DFT results

PBEsol predicts that a (0001) thin film of Ba2NiF6 (barium nickel fluoride) (roughly 9 angstroms thick, using the ordered phase's crystallographic axes, outermost barium atoms replaced by calcium) has an avg. NN distance r_NN of 2.091 Å, a thickness d from the bottommost to the topmost atom of 6.513 Å and a distance from a substituted site to the nearest host atom in the film of 2.289 Å.

N12 gives a (001) thin film of Pt2SnBi intermetallic (t_film ≈ 15 Å, surface ∥ parent {10-10}_hex) a work function Φ of 3.81 eV.

r2SCAN gives a neutral Zr-on-Mo antisite in Zr4MoIn3 (P4/mmm) (32-atom cell) a N(E) within ~0.4 eV of E_F of 0.653 states/eV per atom.

HSE06 predicts that a neutral missing Ga atom (v_Ga) (site 3 of 3) in monoclinic Ga3AlN3P (Pm) (supercell size: 32 atoms) has a computed width of the largest electronic gap close to E_F of 1.354 eV, a computed gap between the highest occupied and lowest unoccupied levels of 0.175 eV, a net μ_spin per cell of 1 μ_B and a largest local magnetic moment (spin contribution) of 0.551 μ_B.